{"compound": "CN", "space_group": "Pnnm", "method": "r2SCAN+D3(BJ)", "static dielectric constant ε_0": 6.5}
{"compound": "BaPdO₃", "space_group": "R-3, No. 148", "method": "mTASK", "hole conductivity effective mass (directional harmonic mean) [m0]": 2.853}
{"compound": "AcScTeO₆", "space_group": "P312, No. 149", "system": "uniaxial [0001] strain of +2%, laterally clamped", "method": "MACE-MPA-0+D3(BJ) (machine-learned potential)", "lowest ω_opt(Γ) (< 0 if imaginary) [cm⁻¹]": 102.3}
{"compound": "AuAgSn₄", "space_group": "P2/m, No. 10", "method": "r2SCAN meta-GGA", "N(E) within ~0.2 eV of E_F [states/eV per atom]": 0.402}
{"compound": "CdHg5Te6", "space_group": "P3m1", "system": "+1.6% uniaxial strain along [0001]", "method": "HSE06 hybrid DFT", "E(ε) − E(0) [meV/atom]": 1.523, "uniaxial tensile stress (negative in compression) [GPa]": 0.882}
{"compound": "Te2O2SeS", "space_group": "Pm", "method": "r2SCAN meta-GGA", "calculated energy band gap [eV]": 1.63}
{"compound": "Pd2Au7", "space_group": "P-31m", "method": "DFT-LDA", "mean atomic volume [Å^3/atom]": 16.3}
{"compound": "HgCd₃Se₂Te₂", "space_group": "Cmm2, No. 35", "method": "r2SCAN meta-GGA", "theoretical density [g/cm³]": 6.145, "average nearest-neighbor distance [angstrom]": 2.715, "unit-cell parameter a [angstrom]": 9.006, "b lattice parameter [angstrom]": 9.007, "c [angstrom]": 6.336, "average distance from the Hg site to its 4 nearest neighbors [angstrom]": 2.771}
{"compound": "RuNi4", "space_group": "R-3m", "method": "PBEsol+DMFT", "calculated energy band gap [eV]": 0.00}
{"compound": "AlAsO₄", "space_group": "I4₁/amd, No. 141", "method": "r2SCAN meta-GGA", "theoretical density [g/cm³]": 4.682, "average nearest-neighbor distance [angstrom]": 1.716, "unit-cell parameter a [angstrom]": 6.156, "c [angstrom]": 6.212, "average distance from the Al site to its 8 nearest neighbors [angstrom]": 2.106, "measured": "AlAsO4 (trigonal, P3121): density 3.359 g/cm³"}
{"compound": "Nb₂Pd₃", "space_group": "Immm, No. 71", "system": "ε_[010] = -1.5%, uniaxial", "method": "DFT (PBEsol)", "N(E) within ~0.2 eV of E_F [states/eV per atom]": 0.705, "E(ε) − E(0) [meV/atom]": 1.817, "uniaxial tensile stress (negative in compression) [GPa]": -2.634}
{"compound": "MgV3N", "space_group": "Pm-3m", "method": "SevenNet-0 (machine-learned potential)", "mean atomic volume [Å^3/atom]": 12.4}